{"formula": "Ba3Zr2SnO9", "sg": "No. 123", "case": "at 4 gigapascals", "xc": "DFT-r2SCAN", "lattice constant a [Å]": 4.158, "lattice constant c [Å]": 12.41, "density [g/cm³]": 6.633, "mean distance to the nearest neighbour [Å]": 2.237}